DFT results

formula; case; method; remark; core-level Ru 3d5/2 binding energy (from the Fermi level, calibrated to one measured line) [eV]; core-level Ru 3d5/2 binding-energy shift (relative to the substrate's own line) [eV]; initial-state part of the Ru 3d5/2 shift (relative to the substrate's own line) [eV]; final-state (screening) part of the Ru 3d5/2 shift (relative to the substrate's own line) [eV]
Ru(0001)-(2×2) with 0.25 ML of O in hcp sites; "surface Ru atom (bonded to H and 9 Ru, and to Si of the adsorbate; 1.1 Å below the adsorbate-free surface's top heavy atom) beside reacted SiH3(NEt2) (split into C4H11NSi (on O and Ru) and 2 × H (on Ru)), adsorbed at an areal density of 0.99/nm²"; r2SCAN ΔSCF on r2SCAN+rVV10 geometries; "its lab check passed, but had no case like this; other products may be lower"; 279.66; -0.33; -0.49; 0.16